Simulation summary

formula  symmetry  case  functional  calculated E_g [eV]
Au4 Cu1 Si1  Cmmm  -  rev-vdW-DF2  0.00
B3 N1 P2  Imm2  -1.5% [010] uniaxial strain  GLLB-SC  1.18